Simulation summary

MgO (space group Fm-3m, #225), Pt substituting for Mg (PtMg), charge 0, spin 1, about Oh symmetry, nucleus: Mg with 6 O at 2.10 to 2.12 Å, 2.99 Å from the atom with the most spin, mean of 12 alike | HSE06 (remark: the isotropic part lacks core polarization) | isotropic hyperfine constant a(²⁵Mg): 0.38 MHz | axial component b of the ²⁵Mg hyperfine tensor (A$_∥$ = A$_{iso}$ + 2b): -0.12 MHz